PBEsol gives interfacial diffusion of B at the Rh(111)/α-quartz SiO2(0001) coincidence interface with O termination (matched at 13:4 surface cells, rotated by 13.9°, SiO2 strained by -1.5% and -1.5%) (remark: the same calculation in r2SCAN missed its lab check; an idealized interface) a relative stability of substitutional B (energy above the lowest-energy B state there) of 0.00 eV.